First-principles data

According to rev-vdW-DF2, the reaction N2H4* → 2 NH2* on Ni(111) (remark: not checked against measurements) has a reaction energy at infinite separation of the adsorbed species of -1.44 eV. According to RPBE//rev-vdW-DF2, AlBr2I* dissociation to AlBr2* + I* on the (110) face of the γ phase of TiAl, Al-terminated (remark: this method puts whole depositions too far uphill) has a reaction energy at infinite separation of the adsorbed species of -0.09 eV. At the RPBE//rev-vdW-DF2 level, CH3C* → CH2C* + H* on Ni/Si-terminated NiSi(111) (remark: not checked against measurements) shows a reaction energy at infinite separation of the adsorbed species of -0.15 eV. According to RPBE//rev-vdW-DF2, the reaction SiH3SiHSiH3* → SiH3SiH* + SiH3* on Si-terminated TaSi2(10-12) (remark: not checked against measurements; an adsorbate has partly split) has a reaction energy at infinite separation of the adsorbed species of -0.67 eV. According to RPBE//rev-vdW-DF2, the loss of one H atom from adsorbed CH2C(C)CH to the Mo(111) surface, leaving CHC(C)CH* and H* (remark: not checked against measurements) has a reaction energy at infinite separation of the adsorbed species of -0.14 eV. At the rev-vdW-DF2 level, the reaction SiBr2I* → SiBrI* + Br* on Si-terminated tetragonal WSi2(112) (remark: not checked against measurements) shows a reaction energy at infinite separation of the adsorbed species of -0.52 eV. According to r²SCAN+rVV10//rev-vdW-DF2, c-[C(C(C)(CH3))CHCHC(CH3)CHCH]* → c-[C(C(C)(CH3))CHCHC(CH2)CHCH]* + H* on Ru(0001) (remark: not checked against measurements) has a reaction energy at infinite separation of the adsorbed species of -0.40 eV. At the RPBE//rev-vdW-DF2 level, the reaction Co(tmeda)Cl* + AlH(CH3)2Cl* → Co(tmeda)(CH3)Cl* + AlH(CH3)Cl* on Al/Co-terminated CoAl(110) (tmeda: tetramethylethylenediamine) (remark: this method puts whole depositions too far uphill) shows a reaction energy at infinite separation of the adsorbed species of 0.35 eV. According to RPBE//r²SCAN+rVV10, the etch step *CoBr + *Br → CoBr2(g) (the Co is an adatom, and takes Br from the terrace) on Co(0001) with 1.2 Br per nm² on its terrace (0.84 nm² cell) (remark: not checked against measurements) has an E_rxn to the adsorbed product state of 0.14 eV. At the rev-vdW-DF2//r²SCAN+rVV10 level, the etch step Cl2(g) → 2 Cl (each on 1 Ru) (Cl2 breaking its Cl-Cl bond) on RuO2 (110) surface, no adsorbates (surface unit cell of 1.18 nm²) (remark: not checked against measurements; its electronic state is in doubt; r2SCAN+rVV10's magnetism here may be an artefact) shows a reaction energy from the separated reactants to the product of -2.90 eV. According to RPBE//rev-vdW-DF2, N loss from CH3C(CH2)(CH3)N* to give CH3C(CH2)CH3* and N* on N-terminated ε-TaN(10-11) (remark: not checked against measurements) has a reaction energy at infinite separation of the adsorbed species of -0.23 eV. At the rev-vdW-DF2 level, Ni(C2H5)Cl* dissociation into NiCl* and C2H5* on the Al/Ni-terminated NiAl(110) surface (remark: this method puts whole depositions too far uphill) shows a reaction energy at infinite separation of the adsorbed species of 0.48 eV. According to optB88-vdW//rev-vdW-DF2, the reaction MoCl5* + SiH3* → MoCl4* + SiH3Cl* on the Si-terminated Mo3Si(110) surface (remark: this method puts whole depositions too far uphill) has a reaction energy at infinite separation of the adsorbed species of -0.58 eV. According to optB88-vdW//r²SCAN+rVV10, the reaction [C7H17NO2Si]H* + Hf(NMe2)4 → [C7H17NO2Si]Hf(NMe2)3* + HNMe2 (Hf(NMe2)4 = tetrakis(dimethylamido)hafnium) at a full inhibitor layer of (3-aminopropyl)triethoxysilane (bound by APTES + H* → SiC7H18NO2* + C2H6O; 1.4 per nm²) on amorphous SiO2 with 4.1 OH per 100 Å² of surface (1.45 nm² surface unit cell) (remark: not checked against measurements; one patch of a glass that a learned potential made; the slab has a lower form) has a ΔE, separated reactants → adsorbed products of -1.26 eV and a ΔE_rxn (separated reactants → separated products) of -0.45 eV. At the RPBE//rev-vdW-DF2 level, the surface reaction MoO(NH)(ads) → Mo(NH)(ads) + O(ads) on the Mo/N-terminated (001) plane of β-Mo2N (remark: this method puts whole depositions too far uphill; the program warned about an electronic state) shows a reaction energy at infinite separation of the adsorbed species of 1.76 eV. According to RPBE//rev-vdW-DF2, the reaction CCCCC* → CCC* + C2* on Rh(211) (remark: not checked against measurements) has a reaction energy at infinite separation of the adsorbed species of -0.77 eV. At the optB88-vdW//rev-vdW-DF2 level, the reaction Ti(N(CH3)2)Cp(NH)* → Ti(HN(CH3)2)CpN* on N/Ti-terminated TiN(100) (remark: this method puts whole depositions too far uphill) shows a reaction energy at infinite separation of the adsorbed species of 1.60 eV. At the optB88-vdW//rev-vdW-DF2 level, the reaction ScCpCl* → Sc(Cp)* + Cl* on Al/Sc-terminated Al3Sc(111) (remark: this method puts whole depositions too far uphill) shows a reaction energy at infinite separation of the adsorbed species of 0.76 eV. According to HSE06-D3(BJ)//r²SCAN+rVV10, the reaction CHO2* + H* → HCOOH at a full inhibitor layer of HCOOH (bound by HCOOH + NH2* → CHO2* + NH3; 4.3 per nm²) on NH2/NH-terminated amorphous Si3N4 (4.3 NH2/nm², 4.3 NH/nm²) (1.16 nm² surface unit cell) (remark: r2SCAN+rVV10 missed its lab check on layers' densities and losses; its edge-sharing tetrahedra may be unusually reactive; one patch of a glass that a learned potential made; the slab has a lower form) has a ΔE_rxn to the separated products of 4.78 eV. At the r²SCAN+rVV10 level, the reaction H* + H* → H2(g) (recombinative desorption) at the two atoms of one dimer (Si-H and Ge-H) on H-passivated Si0.75Ge0.25(001)-(2×1) strained to the Si lattice constant (−1.0%) (surface cell area 2.36 nm²) (remark: not checked against measurements; one random arrangement of the alloy; other bonds change too; the surface rearranged as it relaxed) shows a ΔE_rxn (separated products) of 1.80 eV, a reaction energy ΔE before by-product desorption, products adsorbed of 1.75 eV and a desorption energy E_des (gaseous product) of 0.05 eV. At the RPBE//rev-vdW-DF2 level, CCN(a) → CN(a) + C(a) on RuSi(110) (CsCl prototype, Ru/Si termination) (remark: not checked against measurements) shows a reaction energy at infinite separation of the adsorbed species of 0.62 eV. According to rev-vdW-DF2, the reaction MoF6* → MoF5* + F* on Si-terminated hexagonal MoSi2(10-11) (remark: this method puts whole depositions too far uphill; the surface itself rearranges) has a reaction energy at infinite separation of the adsorbed species of -0.92 eV. According to rev-vdW-DF2, dissociation of adsorbed HCN into CH* and N* on Si-terminated Mo5Si3(110) (remark: not checked against measurements) has a reaction energy at infinite separation of the adsorbed species of -0.75 eV. According to RPBE//rev-vdW-DF2, the reaction Ru(chd)(CO)3* → Ru(cyclo[CH2CHCHCHCHCH])(CO)3* + H* on Al-terminated RuAl(100) (chd: 1,3-cyclohexadiene) (remark: this method puts whole depositions too far uphill; an adsorbed state has a lower form, perhaps behind a barrier) has a reaction energy at infinite separation of the adsorbed species of -0.32 eV. At the optB88-vdW//r²SCAN+rVV10 level, the reaction MoCl5 → MoCl4* + Cl* at a full inhibitor layer of acetylacetone (enol) (bound by Hacac + OH* → C5H7O2* + H2O; 3.1 per nm²) on amorphous Ta2O5 with 4.7 OH per 100 Å² of surface (1.27 nm² surface unit cell) (remark: not checked against measurements; a product has no bond to the surface, and might desorb; a surface atom is drawn up, over an unknown barrier; one patch of a glass that a learned potential made; other bonds change too; the slab has a lower form) shows a ΔE, separated reactants → adsorbed products of -2.44 eV. At the rev-vdW-DF2 level, the surface reaction CH3CO_ads → CH3_ads + CO_ads over Ir(211) (remark: not checked against measurements) shows a reaction energy at infinite separation of the adsorbed species of -0.80 eV. At the r²SCAN+rVV10 level, the reaction [C4H9S]* + MoO2Cl2 → Cl* + [C4H9S]MoO2Cl at a full inhibitor layer of butanethiol (bound by BuSH → C4H9S* + H*; 0.8 per nm²) on unpassivated a-HfO2 slab without adsorbates (1.19 nm² surface unit cell) (remark: not checked against measurements; in the adsorbed product the ligand only bridges to the surface; one patch of a glass that a learned potential made) shows a ΔE, separated reactants → adsorbed products of -1.88 eV. At the r²SCAN+rVV10//rev-vdW-DF2 level, AlCl* + H* → HCl* + Al* on Al3Ta(110) (Al termination) (remark: this method puts whole depositions too far uphill) shows a reaction energy at infinite separation of the adsorbed species of 1.10 eV. At the rev-vdW-DF2//r²SCAN+rVV10 level, the etch step *NbF2 + *F → NbF3(g) (the Nb is an adatom, and takes F from the terrace) on Nb(110) + 0.8 F nm⁻² (terrace) (surface unit cell of 1.23 nm²) (remark: not checked against measurements) shows an E_rxn to the adsorbed product state of 0.52 eV. At the r²SCAN+rVV10//rev-vdW-DF2 level, the reaction NH2* → NH* + H* on Pt(111) (remark: not checked against measurements) shows a reaction energy at infinite separation of the adsorbed species of -0.23 eV. At the RPBE//rev-vdW-DF2 level, SiHF3* dissociation into SiF3* and H* on the Si-terminated C49-TiSi2(021) surface (a < c < b) (remark: not checked against measurements) shows a reaction energy at infinite separation of the adsorbed species of -0.43 eV. According to rev-vdW-DF2//r²SCAN+rVV10, the reaction O-[C5H13O2Si]* + MoCl5 → O-MoCl4* + [C5H13O2Si]Cl at a full inhibitor layer of trimethoxy(propyl)silane (bound by Si(nPr)(OMe)3 + H* → SiC5H13O2* + CH4O; 2.0 per nm²) on amorphous TiO2 with 4.1 OH per 100 Å² of surface (1.46 nm² surface unit cell) (remark: not checked against measurements; one patch of a glass that a learned potential made) has a ΔE, separated reactants → adsorbed products of -0.97 eV and a ΔE_rxn (separated reactants → separated products) of -0.37 eV.